DFT results

When the (010) facet of magnesium zinc oxide Mg₂ZnO₃ (space group Immm) (8.6 Å film) is calculated with PBE+D3(BJ), the ionization potential is 5.10 eV. We ran DFT-PBE on B2 CoFe (110) (12.1 Å film) and found that its mean nearest-neighbour distance is 2.437 Å, its film thickness t from the outermost nuclear positions is 10.14 Å and its minimum atomic pair distance r_min is 2.373 Å.